crystal	space group	functional	result
LiMgPtAl	F-43m, no. 216	r²SCAN	volumetric mass density 7.07 g cm⁻³; energy above the convex hull of competing phases -3 meV atom⁻¹; atomisation energy per atom 3.92 eV per atom; N(E$_F$) 0.31 per eV per atom
MgTa$_2$Ru$_3$	P4/mmm, no. 123	r²SCAN	volumetric mass density 12.23 g cm⁻³; energy above the convex hull of competing phases -24 meV atom⁻¹; atomisation energy per atom 6.56 eV per atom; N(E$_F$) 0.17 per eV per atom
Hg$_{12}$Cd$_{11}$NiO$_{24}$	C2/m, no. 12	r²SCAN	volumetric mass density 8.86 g cm⁻³; energy above the convex hull of competing phases 6 meV atom⁻¹; atomisation energy per atom 2.72 eV per atom
Ti$_3$CuN	Cmcm, no. 63	r²SCAN	volumetric mass density 5.63 g cm⁻³; energy above the convex hull of competing phases -10 meV atom⁻¹; atomisation energy per atom 5.49 eV per atom; N(E$_F$) 0.74 per eV per atom